Calculated properties

DFT (r2SCAN) predicts that Li₂La₈Si₆O₂₅ (P3, #143) has a heat of formation of -3.42 eV/atom.
DFT (r2SCAN) predicts that Ni₆CuGe (Fm3̄m, #225) has a largest site-resolved magnetic moment of 0.46 μ_B, a μ_0M_s of 0.34 T, an absolute spin polarisation at the Fermi level of 47 % and a magnetic energy difference ΔE = E_other − EFM (lowest-energy other order) of 33 meV per magnetic atom.
r2SCAN+rVV10 gives Rb2LuScO4 (C2/m) a heat of formation of -3.00 eV/atom.
r2SCAN+rVV10 predicts that Ba₂CBi (I4̄2d, #122) has a heat of formation of -0.76 eV/atom.
r2SCAN+rVV10 predicts that OsIr₂ (P3̄m1, #164) has a density ρ of 22.67 g/cm^3, an E_hull (compound itself excluded from the hull) of 14 meV atom⁻¹, a cohesive energy per atom of 7.92 eV/atom and a total density of states (TDOS) at EF of 0.76 per eV per atom.
DFT (r2SCAN) predicts that Ni₃Pd (P2/m, #10) has a heat of formation of 0.04 eV/atom.
DFT (r2SCAN) predicts that ZnZrO₃ (zinc zirconate) (R3c, #161) has a density ρ of 5.81 g/cm^3, an E_hull (compound itself excluded from the hull) of 87 meV atom⁻¹ and a cohesive energy per atom of 5.95 eV/atom.
DFT (r2SCAN) gives Ca16Hf15TeO48 (P1) a self-trapped hole level depth of 2.04 eV and a self-trapped hole (STH) binding energy of 0.90 eV.
DFT (PBEsol) predicts that Zr₅CSb₃(101̄0) (P6₃/mcm, #193) has a surface energy σ of 1.33 J/m².
r2SCAN+rVV10 predicts that ordered Bi₂Te₁.₅S₁.₅(0001) (R3m, #160) has a surface energy σ of 0.16 J/m².
r2SCAN+rVV10 predicts that CsY3Hf2O9 (R-3m) has a bulk modulus B of 127 GPa.
DFT (r2SCAN) predicts that CsRbSi₄O₉ (P6₃, #173) has a heat of formation of -2.84 eV/atom.
DFT (r2SCAN) gives Y₅Ni₁₀Al₂(141) (Imm2, #44) (treated as non-magnetic) a surface energy σ of 1.60 J/m².
DFT (r2SCAN) gives KB₅C (P3₁, #144) an average volume per atom of 10.0 Å^3/atom.
hybrid DFT (HSE06) predicts that Ba₂TiSnO₆ (Fm3̄m, #225) has an average volume per atom of 13.3 Å^3/atom.
DFT (r2SCAN) gives ordered Mg₀.₆₂₅Zn₀.₃₇₅O (P4/mmm, #123) a density ρ of 4.89 g/cm^3, an E_hull (compound itself excluded from the hull) of 35 meV atom⁻¹ and a cohesive energy per atom of 4.67 eV/atom.
DFT (r2SCAN) predicts that a (0001)-oriented surface of ZnTa₂O₆ (zinc tantalate) (P3̄, #147) (remark: may be polar) has a surface energy σ of 1.61 J/m².
DFT (r2SCAN) gives Ba₄As₂Se (I4̄2d, #122) a density ρ of 5.20 g/cm^3, an E_hull (compound itself excluded from the hull) of -32 meV atom⁻¹ and a cohesive energy per atom of 4.02 eV/atom.
the study of a defect (r2SCAN+rVV10, against HSE06's band edges, with one trapped carrier's self-interaction removed) gives a sulfur atom occupying a chlorine lattice site (S_Cl) in MgGe₂SeCl₄ (P3m1, #156) a defect formation energy E_f (EF at midgap, most favorable chemical potentials) of -0.96 eV.
DFT (r2SCAN) gives CoNi₂Ga₄(110) (I4/mmm, #139) (slab: large) a DFT-r2SCAN adsorption energy of atomic hydrogen of -0.38 eV, a DFT-r2SCAN adsorption energy of atomic sulfur of -1.54 eV and an E_ads(H) − E_ads(S) (r2SCAN) of 1.16 eV.
Experimentally, Zr (P63/mmc) has a shear modulus of 32.8 GPa and a Young's modulus of 96.5 GPa (298 K). DFT (r2SCAN) gives Zr (Cmcm) a shear modulus G of 42 GPa and an E-modulus of 109 GPa.
DFT (r2SCAN) predicts that Sc₃Hf₂Pt₂Cu₃Sn₅ (C2, #5) has a net magnetic moment μ of 0.00 μB/atom.
r2SCAN+rVV10 gives a neutral silver vacancy (V_Ag) in K₂AgBi (Cmcm, #63) (in the silver-rich limit) a ΔEf of 0.88 eV.
DFT (r2SCAN) predicts that Na₃CuNb₄O₁₂ (R3̄, #148) has a net magnetic moment μ of 0.00 μB/atom.